1. tantalum tungsten germanide TaWGe (P31m, No. 157), substitutional Zr impurity at the Ta site (Zr_{Ta}), 1/9 substitution: HSE06 hybrid DFT density of states within about 0.4 eV of the Fermi level 0.326 states/eV per atom
2. La-Sc-In compound LaSc2In3 (P4/mmm, No. 123): r2SCAN meta-GGA density of states within about 0.4 eV of the Fermi level 0.697 states/eV per atom
3. pentavanadium octasulfide (V5S8) (C2/m, No. 12), substitutional Mn impurity at the vanadium site (Mn_{V}) (site 3 of 3), 1/10 substitution: HSE06 hybrid DFT (remark: doubtful: the cells may be in different spin or electronic states, so their differences needn't come from the stated change) density of states within about 0.4 eV of the Fermi level 0.045 states/eV per atom
4. Mg-In-Bi compound Mg14InBi (P4/mmm, No. 123), neutral missing Mg atom (v_{Mg}) (site 1 of 5), 32-atom supercell: r2SCAN meta-GGA density of states within about 0.4 eV of the Fermi level 0.369 states/eV per atom